DFT results

Calculations on the aqueous cleavage of the Si-O bond of Si(OH)3-OAl(OH)3⁻ (a cluster model of a silicate of Al) by HF (3 further explicit waters, etchant at 1 mol/L, associative path) with PBE0-D3(BJ)/SMD//B3LYP-D4 (remark: this method missed its lab check; the change with temperature is unreliable; the metal has fewer neighbors than in many solids, so may react far more easily than its film; the metal may hold too few waters; forms with a further bridge, which can be much lower, were left out) yield a log10 of the Eyring rate per bond in s⁻¹ (80 °C, 1 mol/L of etchant) of 2.7. Calculations on the reaction GeH2(SiH3)-H + F⁻ (Ge-H cleavage, aqueous, SiGe cluster model) (3 further explicit waters, etchant at 1 mol/L, direct path with no adduct) with DLPNO-CCSD(T)/CBS//B3LYP-D4 plus ωB97M-V/SMD solvation (remark: this method missed its lab check; the change with temperature is unreliable; ωB97M-V's barriers for Ge and SiGe are far above those from measured etch rates) yield a log10 of the Eyring rate per bond in s⁻¹ (80 °C, 1 mol/L of etchant) of -17.4. With ωB97M-V/C-PCM//B3LYP-D4, we obtain for Zr silicate Zr-O scission by HF2⁻ (Zr(OH)3-OSi(OH)3 cluster, aqueous phase) (3 further explicit waters, etchant at 1 mol/L, a path on which the metal first binds the new group) (remark: this method missed its lab check; the change with temperature is unreliable; the metal has fewer neighbors than in many solids, so may react far more easily than its film; the metal may hold too few waters; ωB97M-V's barriers on metals are below measured ones; forms with a further bridge, which can be much lower, were left out) a log10 of the Eyring rate per bond in s⁻¹ (80 °C, 1 mol/L of etchant) of 3.3. Calculations on the breaking of the Si-C bond in a cluster model of SiC or SiCO, Si(OH)3-CH(SiH3)2, through acid hydrolysis with H3O⁺ in water (3 further explicit waters, etchant at 1 mol/L, dissociative path) with r²SCAN-D4/SMD//B3LYP-D4 (remark: this method missed its lab check; the change with temperature is unreliable; probably too high, as the hydronium must stay beside the bond) yield a log10 of the Eyring rate per bond in s⁻¹ (80 °C, 1 mol/L of etchant) of -12.8 and a log10 of the Eyring rate per bond in s⁻¹ (160 °C, 1 mol/L of etchant) of -10.0. Calculations on the wet chemical oxidation of the Ge-Sn bond in GeSn (cluster model GeH2(OH)-SnH3) by aqueous H2O2 (3 further explicit waters, etchant at 1 mol/L, one-step oxidation) with LC-ωPBE-D3(BJ)/SMD//B3LYP-D4 (remark: this method missed its lab check; the change with temperature is unreliable; B3LYP-D4 and ωB97M-V disagree, so the saddle may be misplaced) yield a log10 of the Eyring rate per bond in s⁻¹ (80 °C, 1 mol/L of etchant) of -15.5. With PBE0-D3(BJ)/SMD//B3LYP-D4, we obtain for the cleavage of the Si–N bond of the silicon nitride cluster model Si(NHSiH3)(OH)2-NHSiH3 by H3PO4 in aqueous solution (3 further explicit waters, etchant at 1 mol/L, associative path) (remark: this method missed its lab check; the change with temperature is unreliable; ωB97M-V's Si-N barriers are far below those from measured etch rates) a log10 of the Eyring rate per bond in s⁻¹ (80 °C, 1 mol/L of etchant) of 4.9 and a log10 of the Eyring rate per bond in s⁻¹ (160 °C, 1 mol/L of etchant) of 4.2. Calculations on the wet-etch step in which aqueous H2O2 breaks the W-O bond of the WO3 cluster model WO2(OH)-OWO2OH while keeping its own O-O bond (3 further explicit waters, etchant at 1 mol/L, a path on which the metal first binds the new group) with PBE0-D3(BJ)/SMD//B3LYP-D4 (remark: this method missed its lab check; the change with temperature is unreliable; a lower path may exist; the metal has fewer neighbors than in many solids, so may react far more easily than its film; the metal may hold too few waters; ωB97M-V's barriers on metals are below measured ones; forms with a further bridge, which can be much lower, were left out) yield a log10 of the Eyring rate per bond in s⁻¹ (80 °C, 1 mol/L of etchant) of 5.0. With ωB97M-V/C-PCM//B3LYP-D4, we obtain for the aqueous cleavage of the Si-O bond of Si(OH)2-O in the ring Si(OH)2O(SiH2O)3 (a cluster model of SiO2) by water (3 further explicit waters, in pure water, associative path) (remark: this method missed its lab check; the change with temperature is unreliable) a log10 of the Eyring rate per bond in s⁻¹ (80 °C, in pure water) of -3.0 and a log10 of the Eyring rate per bond in s⁻¹ (160 °C, in pure water) of -1.9.